First-principles data

HSE06+D3 predicts that K2ZrI6 [R-3] has a net spin moment of 0.00 μB per atom.
DFT-r2SCAN gives LiCu2Zn2 [Cmcm] a B0 of 98 GPa.
DFT-r2SCAN gives CaS4Y2 [Pnma, #62] an E_form of -2.43 eV/atom.
DFT-r2SCAN predicts that Hf3Zr5N2 [Ibam] has an E_surf for the lowest-energy termination of the most easily formed face in the N-rich limit of 1.57 J m⁻² and a Φ (lowest-energy face, lowest-energy termination, N-rich limit) of 3.72 eV.
DFT-HSE06 predicts that monoclinic gallium sesquioxide has a calculated electronic band gap of 4.17 eV. In experiments on it, the band gap is 4.9 eV (bulk).
DFT-r2SCAN gives MnP-type zirconium monotelluride [Pnma, #62] a modulus of rigidity of 49 GPa and an E-modulus of 125 GPa.
DFT-r2SCAN predicts that C5Nb2Ti3 [C2/m, #12] has a modulus of rigidity of 211 GPa and an E-modulus of 506 GPa.
DFT-r2SCAN gives K2P [R-3m, #166] a net spin moment of 0.00 μB per atom.
DFT-r2SCAN gives Gd2Ge2Pd(001) surface [C2/m, #12] a surface energy γ of 1.15 J m⁻².
DFT-HSE06 gives MgZnS2 [Pna21] a calculated minimum direct band gap of 3.96 eV, a density of 2.99 g cm⁻³ and a ΔE vs. competing phases of 14 meV/atom.
DFT-HSE06 gives As4MgSi2Zn [I-4, #82] a net spin moment of 0.00 μB per atom.
r2SCAN+U gives a neutral vanadium-site vacancy (v_V) in GaO9V3 [C2/c, #15] a change in net spin moment caused by a single vacancy of 1 μ_B.